{"compound": "Hf2GaSb3", "space_group": "P-4m2", "system": "r2SCAN structure", "method": "r2SCAN + Boltzmann transport with a constant mean free path", "remark": "not checked against measurements", "Δρ_⊥/ρ_0 (orbital, averaged over three axes, Bλ = 100 T·nm) [%]": 1.0, "Δρ_⊥/ρ_0 (orbital, averaged over three axes, Bλ = 1000 T·nm) [%]": 48, "orbital LMR at B × MFP = 100 T nm (mean of three axes) [%]": 0.34, "orbital LMR at B × MFP = 1000 T nm (mean of three axes) [%]": 13}